Computed values

intermetallic Mo$_{2}$AlNi (space group Cmmm) by PBEsol => V/N 13.8 Å3/atom
hexagonal lanthanum oxide (space group P-3m1), +3.6% [0001]/[11-20] shear strain by evGW0@r²SCAN => calculated smallest valence-to-conduction band gap at the same k-point 5.862 eV; vs experiment: La2O3 (C-form, Ia-3): optical gap = 5.6 eV (film, onset of strong absorption, UV absorption edge)
Ga$_{2}$Al$_{2}$BP$_{5}$ (space group R3m) by HSE06 (remark: doubtful: it includes the strain energy of another functional's geometry) => formation energy from the elements -0.43 eV per atom
Rb$_{2}$RuO$_{2}$Cl$_{4}$ (space group I4/mmm) by LDA (remark: doubtful) => hole effective mass (harmonic mean over directions) 2.387 mₑ
LuAl (space group Pm-3m), +1.6% uniaxial strain along [001], other dimensions held by optB86b-vdW => near-Fermi-level density of states (DOS, window half-width ≈ 0.2 eV) 0.426 states/eV per atom, avg. Fermi velocity v$_{F}$ 6.374 10⁵ m/s, strain energy E$_{s}$ 1.343 meV/atom, uniaxial stress (+ tensile, − compressive) 1.244 GPa
intermetallic Ta$_{2}$Ru$_{2}$IrCo$_{3}$ (space group C2/m) by LDA => near-Fermi-level density of states (DOS, window half-width ≈ 0.2 eV) 1.012 states/eV per atom
Nb$_{3}$AsP$_{2}$ (space group P-6m2) by r2SCAN => V/N 16.5 Å3/atom
CaAl$_{2}$SiSn (space group P3m1) by N12 => V/N 22.2 Å3/atom